* adsorbate-free wurtzite-type ZnO(10-10), surface Zn atom (bonded to 3 O, and to N of the adsorbate; 0.2 Å above the adsorbate-free surface's top heavy atom) beside the adsorbed product of the step Hf(NMe2)3* → Hf(NMe2)2* + NMe2* (earlier: Hf(NMe2)4 dissociates at its bond to NMe2), adsorbed at an areal density of 0.75/nm²: PBEsol ΔSCF on r2SCAN+rVV10 geometries (remark: its lab check passed, but had no case like this; its calibration, in a metal, may not carry over; the product may have lower forms) Zn 2p3/2 binding energy (referenced to the vacuum level of the adsorbate-free surface, calibrated to one measured line) 1026.80 eV
* Cu_S in free-standing monolayer 2H-WS₂: rev-vdW-DF2 lowest-energy charge state for a mid-gap Fermi level 0.00 e
* CF₃COOH on Co(0001)-(1×1)-H with H in fcc hollow sites, coverage 1.19 per nm², reacted: C2H2O2F3 (with H from the surface, on Co): r2SCAN+rVV10 (remark: not checked against measurements; other products may be lower) E_ads for reactive adsorption from the gas phase (negative if exothermic) -0.77 eV
* amorphous InGaZnO4, Ga atom (bonded to 4 O; 3.85 Å from the defect) at interstitial H (charge -1; as a hydroxyl; nearest metals In at 2.6 Å, Zn at 2.6 Å, Ga at 2.7 Å, Ga at 2.8 Å and In at 3.0 Å): r²SCAN (remark: such values missed their lab check; a learned potential made the glass; metals trap two of the electrons, and in HSE06 such forms are almost never as stable as charge +1; includes a lasting rearrangement of the glass) C_Q (e²qQ/h) of ⁷¹Ga 17.4 MHz, quadrupolar asymmetry 0.84
* WCl6 adsorbed on Si0.5Ge0.5(100)-(2×1), with one H on each dimer atom, coverage 0.82 per nm², intact: rev-vdW-DF2//r2SCAN+rVV10 (remark: not checked against measurements; the gap nearly closes, so it's sensitive to the cell and method; one random arrangement of the alloy) adsorption energy, defined as E(adsorbate/surface) − E(surface) − E(free adsorbate) -0.66 eV
* amorphous SiO₂ surface with an OH density of 4.1 nm⁻², reaction O-H* + Ru(dmbd)(CO)3 → O-Ru(CO)3(dmbd·H)* (Ru(dmbd)(CO)3 = tricarbonyl(2,3-dimethylbutadiene)ruthenium) at a full inhibitor layer of trimethoxy(propyl)silane (bound by Si(nPr)(OMe)3 + H* → SiC5H13O2* + CH4O; 2.8 per nm²), less one molecule per cell,, in-plane cell area 1.45 nm², pressure of the gas 10 Pa: transition-state theory on HSE06-D3(BJ)//r2SCAN+rVV10 (remark: not checked against measurements; an unconfirmed saddle; one patch of a glass that a learned potential made; the product can fall back, so it assumes a further step that takes 1 s; the slab has a lower form; with estimated vibrations) log10(net TOF / s⁻¹) at 150 °C, without competing reactions -21.7, log10(net TOF / s⁻¹) at 250 °C, without competing reactions -20.7, log10(net TOF / s⁻¹) at 350 °C, without competing reactions -20.0
* PH₃ on the mixed aluminum/nickel-terminated NiAl (110) surface: detailed balance with unit sticking on optB88-vdW//rev-vdW-DF2 (remark: the same calculation in rev-vdW-DF2 missed its lab check on binding energies) log10 k_des(200 °C) in s⁻¹ 7.0, log10 k_des(300 °C) in s⁻¹ 8.5, log10 k_des(400 °C) in s⁻¹ 9.4
* Si3N4 on the polar faces of Al0.25Ga0.75N, N atom (bonded to 1 H at 1.02 Å and 3 Si at 1.79 to 1.90 Å; 3.5 Å from the defect's centre; 3.2 Å into the amorphous Si3N4 from the interface at the metal face (0001) of Al0.25Ga0.75N) at an N vacancy (charge -1; 3.4 Å into the amorphous Si3N4 from the interface at the metal face (0001) of Al0.25Ga0.75N) in a stack: HSE06 ΔSCF (remark: atoms' shifts narrowly missed their lab check; one small model of the interface) N 1s core-level shift relative to the same atom in the defect-free structure 1.69 eV
* Heusler AlNi₂Sc: RPBE + Boltzmann transport (remark: the same calculation in r2SCAN missed its lab check) phonon contribution to the electrical resistivity at 295 K 14.1 μΩ·cm, phonon contribution to the electrical resistivity at 373 K 18.0 μΩ·cm, phonon contribution to the electrical resistivity at 673 K 33.1 μΩ·cm
* amorphous Ga₂O₃, Ga atom (neighbours O at 1.82, 1.84, 1.89 and 1.91 Å; nearest metal Ga at 2.82 Å; 5.13 Å from the defect) at an O vacancy holding one H (charge 0; as H on metal; the missing O was bonded to 3 Ga; nearest metals Ga at 1.9 Å, Ga at 2.0 Å, Ga at 2.4 Å, Ga at 3.4 Å and Ga at 3.6 Å): HSE06 on r2SCAN geometries (remark: not checked against measurements; a learned potential made the glass; it may ionize in a larger cell; this method's Ga and In couplings were 30 to 70% too small in two measured radicals; the isotropic part lacks core polarization; this form is never the stable one in HSE06) Fermi contact term of the ⁶⁹Ga nucleus 114 MHz, ⁶⁹Ga principal HFCC (smallest in magnitude) 112 MHz, ⁶⁹Ga hyperfine tensor eigenvalue of second-largest magnitude 113 MHz, largest-magnitude ⁶⁹Ga A-tensor principal component 116 MHz
* BHBr2 adsorbed on Mo(110): r2SCAN+rVV10//rev-vdW-DF2 (remark: the same calculation in rev-vdW-DF2 missed its lab check; some starts fell apart, so it may be short-lived) energy of adsorption (negative = exothermic) -3.04 eV, ΔEf (vs. HBr(g), BH₃(g), H₂(g)) -4.59 eV
* tetragonal (P42/nmc) Hf₀.₅Zr₀.₅O₂ doped with 6.25 at.% Ce (cation basis), in-plane lattice fixed to the polar phase's (111) plane at -1% biaxial strain, most stable orientation of this phase, one Hf₁₅Zr₁₅Ce₂O₆₄ special quasirandom structure: r2SCAN+rVV10 (remark: not checked against measurements) shortest cell edge in the pseudocubic setting 5.074 Å, intermediate axis length of the pseudocubic unit cell 5.081 Å, long-axis lattice parameter of the pseudocubic cell 5.209 Å
* wurtzite AlN alloyed with In at 33.3% of the cation sites, (0001) layer, -3% biaxial strain, one quasi-random Al₃₂In₁₆N₄₈ structure, lowest polarization-inversion path found with no constraint on the path, 48 formula units: r²SCAN (remark: not checked against measurements) switching barrier Eb 92.8 meV per formula unit
* a-In–Ga–Zn–O with cation ratio In:Ga:Zn = 2:1:1, In atom (bonded to 6 O at 2.11 to 2.47 Å), quenched, defect-free, sample ID 3: r2SCAN with semicore states (remark: such values missed their lab check, which had only other elements; a learned potential made the glass) QCC C_Q for In-115 -109 MHz
* the gas-phase dissociative ionization e⁻ + Al(CH2SiMe3)Cl2 → Al(CH2SiMe3)Cl⁺ (rearranged) + Cl + 2 e⁻: B2GP-PLYP-D3(BJ)//ωB97X-D3(BJ) (remark: not checked against measurements) 0 K thermochemical threshold energy 11.33 eV
* one oxygen atom introduced into the amorphous Ru₃₇Ta₃₇N₂₆ structure, averaged over cells: r²SCAN (remark: not checked against measurements; a learned potential made the glass) zero-point correction to the solution energy at the most stable site (from triplet O2 gas) 0.04 eV
* O vacancy near the nitrided SiO₂/4H-SiC interface (polar faces), in amorphous SiO₂, 5.5 Å from interface 1 (nitrided SiO₂ on Si-face 4H-SiC(0001)), site bonded to 2 Si: HSE (remark: one site in one model; shallow levels aren't counted) thermodynamically stable charge state with EF at the 4H-SiC valence band maximum 2 e, defect charge state with the Fermi level at the conduction band edge of 4H-SiC 0.00 e
* gas-phase reaction [Hf(NEtMe)4]2 → 2 Hf(NEtMe)4: PBE0-D3(BJ) (remark: not checked against measurements) dissociation enthalpy at 298 K 47.6 kJ mol⁻¹, ΔS_rxn at 298 K and 1 bar 294 J/(mol K)
* Si(111) covered by 1 ML H (one per top Si atom), etch step (*Si)3SiH + HF(g) → (*Si)3SiF + H2(g) (HF replacing H), surface unit cell of 1.15 nm²: transition-state theory on rev-vdW-DF2//r2SCAN+rVV10 (remark: r2SCAN+rVV10 missed its lab check on barriers) log10 of the rate in s⁻¹ at which a free site reacts over the barrier with the gas at 1 Torr, 25 °C -14.9, log10 of the rate in s⁻¹ at which a free site reacts over the barrier with the gas at 1 Torr, 250 °C -7.0, log10 of the rate in s⁻¹ at which a free site reacts over the barrier with the gas at 1 Torr, 600 °C -2.8, log10 k_ads→TS (s⁻¹) at 25 °C, adsorbed state as reactant -7.9
* the reaction CHCHC* → CHC* + CH* on Si-terminated IrSi(011) (axes b < a < c): RPBE//rev-vdW-DF2 (remark: not checked against measurements) ΔEr (each adsorbed species calculated separately) 1.42 eV
* Al(C₂H₅)F₂ on the mixed aluminum/iridium-terminated IrAl (110) surface: RPBE//rev-vdW-DF2 (remark: the same calculation in rev-vdW-DF2 missed its lab check) energy of adsorption (negative = exothermic) -1.27 eV, formation energy referenced to solid Al and gas-phase CH₄, HF and H₂ -2.21 eV
* a-Si₃N₄ with 4.3 NH₂/nm² and 4.3 NH/nm², reaction [C6H4N3]* + MoCl5 → Cl* + [C6H4N3]MoCl4 at a full inhibitor layer of benzotriazole (bound by benzotriazole + NH2* → C6H4N3* + NH3; 3.4 per nm²), 1.16 nm² surface unit cell: rev-vdW-DF2//r2SCAN+rVV10 (remark: not checked against measurements; from a constrained structure, not a true saddle; its edge-sharing tetrahedra may be unusually reactive; one patch of a glass that a learned potential made; the slab has a lower form) ΔE‡ relative to the separated reactants 0.68 eV, ΔE‡ (from the adsorbed state) 1.33 eV
* Ru(cyclo[C(CHCH3)CHCHCHCH]) adsorbed on Ru/Si-terminated CsCl-type RuSi(110): RPBE//rev-vdW-DF2 (remark: the same calculation in rev-vdW-DF2 missed its lab check) formation energy referenced to solid Ru and gas-phase CH₄ and H₂ 9.03 eV
* bare Ru(0001) slab, reaction [C6H5N]H* + Ta(NMe2)5 → [C6H5N]Ta(NMe2)4* + HNMe2 (Ta(NMe2)5 = pentakis(dimethylamido)tantalum) at a full inhibitor layer of aniline (bound by aniline → C6H6N* + ½ H2; 1.9 per nm²), less one molecule per cell,, 1.57 nm² surface unit cell: r2SCAN+rVV10 (remark: not checked against measurements) ΔE‡ relative to the separated reactants -0.17 eV, ΔE‡ (from the adsorbed state) 1.22 eV, reaction energy with the products still adsorbed, referenced to the separated reactants -0.97 eV, energy of the separated products relative to the separated reactants -1.11 eV
* gaseous PtMe2, name: dimethylplatinum: ωB97X-D3(BJ) zero-point vibrational energy (ZPVE) 1.969 eV
* a-In–Ga–Zn–O with cation ratio In:Ga:Zn = 2:2:1, O atom (bonded to 2 In and 2 Zn; 3.36 Å from the defect) at interstitial H (charge +1; as a hydroxyl; nearest metals Ga at 2.5 Å, Zn at 2.6 Å, In at 2.8 Å, In at 2.8 Å and In at 3.0 Å): HSE06 on r2SCAN geometries (remark: such values missed their lab check; a learned potential made the glass) ¹⁷O C_Q 3.55 MHz
* rutile (titanium dioxide), Hᵢ: HSE (remark: the host's gap is unsure; not checked against measurements) (+/0) thermodynamic transition level above the valence band edge 3.19 eV, (+/0) thermodynamic transition level below the conduction band edge 0.22 eV
* rutile TiO₂, (110) film clamped to the lattice of IrO2, space group Cmm2, the ideal rutile cell's axes a ≤ b, single domain at 0 K and fixed strain: GGA-PBEsol (remark: the same calculation in r2SCAN+rVV10 missed its lab check; the cell is polar, so this may be a frozen ferroelectric's response; undoped rutile TiO2 comes out much too soft) cross-plane relative permittivity εr from the D–E chord between ±1 MV/cm 82.8, induced out-of-plane polarisation at a field of 1 MV/cm 7.24 μC/cm2, stored energy density U (E = 1 MV/cm, out of plane) 3.59 J/cm³
* gas-phase dissociative electron attachment e⁻ + TaEtCl4 → TaCl4 + C2H5⁻: r2SCAN-D4//ωB97X-D3(BJ) (remark: not checked against measurements) 0 K thermochemical threshold energy 2.55 eV
* one Re atom on free-standing graphene with a divacancy: HSE06+rVV10 on r2SCAN+rVV10 geometries (remark: the same calculation in r2SCAN+rVV10 missed its lab check; a second code binds it more weakly) E_bind at the most favourable binding site, free-atom reference, positive when bound 8.18 eV, transition-state energy for penetration relative to the free atom -6.70 eV
* polar orthorhombic (Pca21) Hf0.25Zr0.75O2 with uncompensated vacancies on 4.69% of the O sites, stress-free, one quasi-random Zr24Hf8O61 cell, single domain, axis 1 the long one and 3 along the polarization as counted from fluorite: r2SCAN+rVV10 (remark: not checked against measurements) piezoelectric coefficient d33 -5.4 pm/V, piezoelectric coefficient d31 -1.2 pm/V, piezoelectric coefficient d32 -2.4 pm/V, piezoelectric coefficient d15 -2.3 pm/V, piezoelectric coefficient d24 7.6 pm/V, piezoelectric strain coefficient d33,f of a laterally clamped film, along c -6.65 pm/V
* second transition state in the aqueous cleavage of the Si-B bond of SiH2(OH)-BH3⁻ (a cluster model of boron-doped silicon) by F⁻, 3 further explicit waters, etchant at 1 mol/L, direct path with no adduct; at this point: Si-F forms and Si-B breaks: B3LYP-D4/C-PCM (remark: continuum solvation is poor at so high a charge) length of the Si–B bond to the leaving group 2.526 Å, absolute value of the imaginary frequency 68 cm-1, length of the forming Si–F bond 2.905 Å, angle between the incoming and leaving groups at the reaction center 146 degrees